{"formula": "tetragonal Hf₂VPtN", "sg": "P4/mmm, no. 123", "xc": "r2SCAN", "electrons per atom (filled shells, N 2p)": 4.1, "band centre from the Fermi level (filled shells, N 2p) [eV]": -5.69}
{"formula": "orthorhombic YAgTe₂", "sg": "Amm2, no. 38", "xc": "r²SCAN+rVV10", "electrons per atom (filled shells, Ag 4d)": 9.8, "band centre from the Fermi level (filled shells, Ag 4d) [eV]": -4.54, "electrons per atom (filled shells, Y 4d)": 2.0, "electrons per atom (filled shells, Te 5s)": 1.8, "band centre from the Fermi level (filled shells, Te 5s) [eV]": -11.29, "electrons per atom (filled shells, Te 5p)": 4.6}
{"formula": "orthorhombic V₁₂Sn₃P", "sg": "Pmmm, no. 47", "xc": "r2SCAN", "electrons per atom (filled shells, P 3p)": 3.8, "band centre from the Fermi level (filled shells, P 3p) [eV]": -4.80}
{"formula": "BaSrZn5", "sg": "Pnma", "xc": "r2SCAN", "electrons per atom (filled shells, Ba 5p)": 6.0, "band centre from the Fermi level (filled shells, Ba 5p) [eV]": -13.93, "electrons per atom (filled shells, Zn 3d)": 10, "band centre from the Fermi level (filled shells, Zn 3d) [eV]": -7.32}
{"formula": "monoclinic NaCeBr₄", "sg": "C2/m, no. 12", "xc": "r²SCAN+rVV10", "electrons per atom (filled shells, Ce 5d)": 1.6, "electrons per atom (filled shells, Ce 4f)": 1.2, "band centre from the valence band top (filled shells, Ce 4f) [eV]": -0.30, "electrons per atom (filled shells, Br 4p)": 5.4, "band centre from the valence band top (filled shells, Br 4p) [eV]": -3.02}
{"formula": "monoclinic InNb(PO₄)₂", "sg": "C2/m, no. 12", "xc": "r2SCAN", "electrons per atom (filled shells, P 3p)": 1.0, "band centre from the valence band top (filled shells, P 3p) [eV]": -6.06, "electrons per atom (filled shells, O 2p)": 4.9, "band centre from the valence band top (filled shells, O 2p) [eV]": -3.93}
{"formula": "tetragonal Sr₂Pd₅P₂", "sg": "P4/mmm, no. 123", "xc": "r2SCAN", "electrons per atom (filled shells, Pd 4d)": 9.4, "band centre from the Fermi level (filled shells, Pd 4d) [eV]": -2.92, "electrons per atom (filled shells, P 3p)": 3.8, "band centre from the Fermi level (filled shells, P 3p) [eV]": -4.24}
{"formula": "rhombohedral barium zirconium borate", "sg": "R3̄c, no. 167", "xc": "r2SCAN", "electrons per atom (filled shells, Ba 5p)": 5.9, "band centre from the valence band top (filled shells, Ba 5p) [eV]": -10.55, "electrons per atom (filled shells, Zr 4d)": 1.8, "band centre from the valence band top (filled shells, Zr 4d) [eV]": -3.70, "electrons per atom (filled shells, B 2p)": 1.0, "band centre from the valence band top (filled shells, B 2p) [eV]": -4.35}